Computed values

Task: estimate the r2SCAN+rVV10 result for InHgP2 (P-4m2).
Answer: volumetric mass density 6.28 g cm⁻³, E_hull (compound itself excluded from the hull) 242 meV/atom, cohesive energy 2.55 eV per atom and density of states at the Fermi energy 0.45 per eV per atom

Task: estimate the r2SCAN+U+rVV10 result for Na2Li3Fe5O10 (R-3m).
Answer: atomic volume 9.6 Å³/atom

Q: What does r²SCAN give for Sn2Ti10C9 (R-3m)?
A: The E_form is -0.88 eV per atom.

Q: What does band alignment in G0W0 (on r2SCAN's bands) give for a ReVZrO8(001) slab (P21)?
A: The G0W0 ionization potential is 9.82 eV and the one-shot GW electron affinity at the most stable facet is 6.27 eV.

Q: What does r²SCAN give for Al20V2Sc (Fd-3m)?
A: The E_form is -0.18 eV per atom.

Task: estimate the r²SCAN result for the (110) surface of CsCl-type RuSi (Pm-3m).
Answer: E_surf 1.68 J m-2

Task: estimate the r²SCAN result for WOs5Al7 (I4mm).
Answer: net transport spin polarization along the majority-spin direction 0.00 %, minimum plasma energy ħω_p over all directions 0.26 eV, plasma frequency maximized over polarization directions 4.51 eV, ρλ figure of merit 22.6 10⁻¹⁶ Ω m², (ρλ)_min (best transport axis) 15.1 10⁻¹⁶ Ω m² and root-mean-square band velocity at EF 5.94 10⁵ m/s

Task: estimate the r²SCAN result for RePbO4 (Cmcm).
Answer: net magnetization 0.00 μB/atom